Simulation summary

Task: estimate the PBEsol with a finer k-mesh on r2SCAN+rVV10 geometries result for a shorted capacitor of wurtzite GaN (0001) between SrO-ended SrNbO3(001) electrodes (8 cation planes thick, cubic perovskite SrNbO3 strained to fit the film, abrupt single-domain model) (remark: the same calculation in r2SCAN+rVV10 missed its lab check; an electrode reconstructed; carriers spilled into the film in r2SCAN+rVV10, so barriers and fields reflect a pinned band edge, not the interface; includes any change in the interface's bonding).
Answer: change in the electron barrier on polarization switching (pointing away from the electrode minus toward it) 2.55 eV